Calculated properties

When a (110)-oriented Tl3BiCl6 surface (P4_2/m) (top layer a half-occupied layer of Tl, then Cl, from the bulk band edges) is calculated with DFT-HSE06, the ionization potential (IP) is 6.43 eV.

We ran DFT-r2SCAN on a (11-20)-oriented Li8SiO6 surface (P6_3cm) (top layer O, then 3 Li (out of Li3O) and Li2O2, from the bulk band edges) and found that its ionization potential (IP) is 5.32 eV.

When a (101)-oriented anti-Ruddlesden-Popper Sr4P2O surface (top layer SrO, then Sr, from the bulk band edges) is calculated with DFT-HSE06, the ionization potential (IP) is 2.60 eV.

We ran DFT-HSE06 on a (20-1)-oriented CsTh2(PO4)3 surface (C2/c) (top layer O, then O and O, from the bulk band edges) and found that its ionization potential (IP) is 8.03 eV.

When the (11-20) surface of SiC (P3m1) (ending in SiC over SiC, from the bulk band edges) is calculated with DFT-r2SCAN, the ionization potential (IP) is 6.08 eV. Experimentally, SiC (phase not stated) has an ionisation energy of 6.5 eV (approximate value).

When a (10-1)-oriented Sc2Se2S surface (C2/m) (top layer Sc2Se2S, then Sc2Se2S, from the bulk band edges) is calculated with DFT-HSE06, the ionization potential (IP) is 5.81 eV.

We ran DFT-r2SCAN on a (001)-oriented Al2Ge2O7 surface (P2_1/c) (top layer a half-occupied layer of O, then O, from the bulk band edges) and found that its ionization potential (IP) is 8.96 eV.

We ran DFT-r2SCAN on a (100)-oriented HgZn2S3 surface (Fdd2) (top layer S, then HgZn2S, from the bulk band edges) and found that its ionization potential (IP) is 6.09 eV.

When a (01-1)-oriented Gd2Si2O7 surface (P-1) (top layer O, then O and GdO, from the bulk band edges) is calculated with DFT-r2SCAN, the ionization potential (IP) is 6.57 eV.

When a (10-10)-oriented NH4In(HPO3)2 surface (P6_3mc) (top layer a half-occupied layer of H2P2, then O, from the bulk band edges) is calculated with r2SCAN+rVV10, the ionization potential (IP) is 6.62 eV.

When a (10-14)-oriented surface of molysite (FeCl3) (R-3) (top layer FeCl2, then Cl, from the bulk band edges) is calculated with r2SCAN+U+rVV10, the ionization potential (IP) is 8.46 eV.

When a (001)-oriented anti-K2NiF4-type K4OBr2 surface (top layer K, then Br, from the bulk band edges) is calculated with r2SCAN+rVV10, the ionization potential (IP) is 2.58 eV.

When a (001)-oriented CaLaAl3O7 surface (P2_1) (top layer O, then LaAlO, from the bulk band edges) is calculated with DFT-HSE06, the ionization potential (IP) is 7.89 eV.

We ran DFT-HSE06 on a (010)-oriented BaCaFeF7 surface (P2/c) (top layer a half-occupied layer of F, then 2 F, from the bulk band edges) and found that its ionization potential (IP) is 9.65 eV.

When the (010) surface of Pr3AsS5Cl2 (Cc) (ending in half a plane of S over 2 Cl, As, 3 Pr, half a plane of S and 3 S, from the bulk band edges) is calculated with DFT-HSE06 (remark: 4f levels left out), the ionization potential (IP) is 6.24 eV.

We ran DFT-r2SCAN on a (02-21)-oriented BaGe7P12 surface (R-3) (top layer a half-occupied layer of Ge, then P, from the bulk band edges) and found that its ionization potential (IP) is 5.06 eV.

When a (01-1)-oriented AgTiF6 surface (P-1) (top layer F, then 2 F, from the bulk band edges) is calculated with DFT-HSE06, the ionization potential (IP) is 10.27 eV.

When a (112)-oriented delta-GeS2 surface (top layer 0.5 S (out of 5 S), then Ge, 4.5 S (out of 5 S) and 3 S, from the bulk band edges) is calculated with r2SCAN+rVV10, the ionization potential (IP) is 7.01 eV.

When a (001)-oriented In2SnTe surface (I-42d) (top layer a half-occupied layer of In, then SnTe, from the bulk band edges) is calculated with DFT-HSE06, the ionization potential (IP) is 4.50 eV.

We ran r2SCAN+rVV10 on a (100)-oriented BaTeSe3 surface (Pnma) (top layer Te, then 3 Se, from the bulk band edges) and found that its ionization potential (IP) is 4.81 eV.

When the (111) surface of vacancy-ordered double perovskite Cs2PtCl6 (Fm-3m) (ending in Cs over 3 Cl, from the bulk band edges) is calculated with DFT-HSE06, the ionization potential (IP) is 7.47 eV.

We ran DFT-r2SCAN on a (110)-oriented Nd3TaO7 surface (C222_1) (top layer O, then O and 2 O, from the bulk band edges) (remark: 4f levels left out) and found that its ionization potential (IP) is 6.80 eV.

When a (010)-oriented columbite-type NiV2O6 surface (Pbcn) (top layer 2 O, then 4 O, from the bulk band edges) is calculated with DFT-HSE06, the ionization potential (IP) is 8.84 eV.

When the (001) surface of RbGd2CuS4 (Cmcm) (ending in RbCuS over S, from the bulk band edges) is calculated with DFT-r2SCAN, the ionization potential (IP) is 4.05 eV.